Within SOGGA, MgCdZn4P4 [C2/m] is found to have a mixing enthalpy with respect to P-3m1 MgZn2P2 and P-3m1 CdZn2P2 of 5.822 meV/atom.